Mg2CdZn2Te5 in I-4m2, no. 119 / DD-r2SCANH / calculated widest gap in the density of states around E_F 2.636 eV / calculated ε(lowest unoccupied) − ε(highest occupied) 2.636 eV
Ta3Si in I-4, no. 82 / LDA (remark: doubtful: it includes the strain energy of another functional's geometry) / enthalpy of formation -0.40 eV atom⁻¹ [lab value: Ta3Si (P42/n): formation enthalpy = -36.9 kcal/mol (298 K)]
Li2PdTeO6 in R3, no. 146, neutral tellurium antisite on the palladium site, 40-atom cell / r2SCANh / calculated widest gap in the density of states around E_F 1.995 eV / calculated ε(lowest unoccupied) − ε(highest occupied) 1.995 eV
LiLa2TaO6 in R-3, no. 148 / HISS+SOC / calculated smallest direct gap 6.534 eV / harmonic average of the effective mass of holes over crystal directions 1.301 m₀
NiF5 in C2/c, no. 15 / rev-vdW-DF2 / enthalpy of formation -1.10 eV atom⁻¹
Ga3AlN3P in P3m1, no. 156, neutral nitrogen-site vacancy (site 2 of 6), 48-atom cell, from the pure elements / mBEEF (remark: doubtful: it includes the strain energy of another functional's geometry) / E_f 5.91 eV
ScIn in P4/mmm, no. 123, neutral scandium-site vacancy, 32-atom cell, Sc-rich / r2SCAN+rVV10 / E_f 1.47 eV
Ti2Nb2CN3 in P4mm, no. 99, oxygen incorporated on the nitrogen sublattice (site 3 of 3), 1 in 12 / MACE-MPA-0 (machine-learned potential) / ΔE_sub -1.30 eV
Mn2Ge in P63/mmc, no. 194, platinum incorporated on the manganese sublattice (11-fold site), 1 in 24 / r2SCAN+rVV10 (remark: doubtful: it includes the strain energy of another functional's geometry) / ΔE_sub -0.35 eV
Pt5Pd4 in Immm / MACE-MPA-0 (machine-learned potential) / G_Hill 58.07 GPa / Hill-averaged Young's modulus 159.4 GPa / Voigt-Reuss-Hill Poisson ratio ν_VRH 0.373 / longitudinal sound velocity v_l (polycrystalline) 4.147 km s⁻¹ / transverse elastic wave velocity in the polycrystal 1.867 km s⁻¹ / elastic-constant Debye temperature T_D 251.4 K
PtTe2 in P63mc, no. 186, nanosheet, 1 layer / LDA / EA 4.31 eV
Cu4Al2InBS8 in C2 / HSE06 / average bond length from B to its 4 closest atoms 1.977 angstrom / average bond length from In to its 4 closest atoms 2.421 angstrom
RhPdCuAl in F-43m, no. 216, neutral rhodium antisite on the palladium site, 32-atom cell, from the pure elements / HSE06 (remark: doubtful: it includes the strain energy of another functional's geometry) / E_f 0.44 eV
Rb3SbF6 in R3, no. 146, oxygen incorporated on the fluorine sublattice (site 1 of 2), 1 in 24 / HSE06 / calculated widest gap in the density of states around E_F 2.344 eV / calculated ε(lowest unoccupied) − ε(highest occupied) 1.595 eV / net μ_spin per cell 1 Bohr magnetons / maximum atom-resolved spin moment 0.399 Bohr magnetons
Sn2OF5 in C2/m, no. 12, phosphorus incorporated on the oxygen sublattice, 1 in 4 / PBEsol (remark: doubtful) / calculated widest gap in the density of states around E_F 0.892 eV
ordered GaP0.6As0.4 in Imm2, no. 44, neutral phosphorus-site vacancy (site 2 of 2), 50-atom cell / DD-r2SCANH / calculated ε(lowest unoccupied) − ε(highest occupied) 0.626 eV / net μ_spin per cell 1 Bohr magnetons / maximum atom-resolved spin moment 0.180 Bohr magnetons
Ag4InBi in F-43m, no. 216, magnesium incorporated on the indium sublattice, 1 in 4 / PET-OMat-S (machine-learned potential) / ΔE_sub -0.48 eV
Cs2ZnSnTe4 in I-42m, no. 121, germanium incorporated on the tin sublattice, 1 in 4 / r2SCAN+SOC (remark: doubtful: it includes the strain energy of another functional's geometry) / ΔE_sub 0.52 eV
LaMnAl3 in R-3m, Mg substituting for Mn, 1 in 7 / PBEsol / ΔE_sub 3.12 eV
Ti5NbC3N3 in P3m1, no. 156, oxygen incorporated on the nitrogen sublattice (site 3 of 3), 1 in 12 / SevenNet-l3i5 (machine-learned potential) / ΔE_sub -1.66 eV
CaZrF6 in Cmme, no. 67, neutral calcium-site vacancy, 32-atom cell, from the pure elements / r2SCAN+D3(BJ) / E_f 15.11 eV
CoN2O2I in Pnma, S substituting for N (site 1 of 2), 1 in 16 / HSE06+D3(BJ) (remark: doubtful: it includes the strain energy of another functional's geometry) / ΔE_sub -2.43 eV
ilmenite CdSnO3 in R-3, no. 148 / HSE06 / calculated widest gap in the density of states around E_F 2.838 eV / calculated ε(lowest unoccupied) − ε(highest occupied) 2.838 eV [lab value: band gap = 3.07 eV (ilmenite)]
ordered Mg0.8Zn0.2Cu in P4/mmm, no. 123 / SevenNet-0 (machine-learned potential) / G_Hill 22.40 GPa / Hill-averaged Young's modulus 61.34 GPa / elastic stiffness coefficient c11 90.05 GPa / elastic stiffness coefficient c12 72.43 GPa / elastic stiffness coefficient c13 71.51 GPa / elastic stiffness coefficient c33 91.53 GPa
beta-Ga2Se3 in Cc, I substituting for Se (site 2 of 3), 1 in 30 / HSE06 (remark: doubtful: it includes the strain energy of another functional's geometry) / ΔE_sub 2.17 eV
YPdNiIn, (110) film, about 9 Å thick, with Tl for the outermost In / HSE06 / calculated energy gap 0.00 eV
Sr2Zn2InGa5 in C2, no. 5 / PBEsol / bulk modulus B 55 GPa
Zn3Al2Zr3N8 in Cm, C substituting for N (site 5 of 6), 1 in 16 / r2SCAN+rVV10 / ΔE_sub 3.65 eV
Mg4CdZnO6 in C2/m, no. 12, neutral magnesium-site vacancy (site 1 of 2), 24-atom cell / r2SCAN / net μ_spin per cell 2 Bohr magnetons / maximum atom-resolved spin moment 0.434 Bohr magnetons
YSc2Pd4Zn in R-3m / optB88-vdW / DOS within ~0.4 eV of E_F 0.629 states/eV per atom
Sc3Ga3Al2N8 in P-4, no. 81, neutral gallium antisite on the scandium site (site 1 of 2), 32-atom cell, from the pure elements / PET-MAD-S 1.6 (machine-learned potential) / E_f 2.32 eV
CaIrSn3 in I4mm, (100) surface, 4.7 Å film / PBEsol / surface energy per unit area 0.72 J m⁻²